DFT results

bare NiAl(110), ordered monolayer of the thiol C6HF5S (R-SH → RS* + ½ H2, R = pentafluorophenyl), 3.46 molecules per nm², 2 per cell by optB88-vdW on rev-vdW-DF2 geometries (remark: this kind of calculation missed its lab check; such changes were mostly too negative; noisy by about 0.05 eV) -> ΔΦ 0.33 eV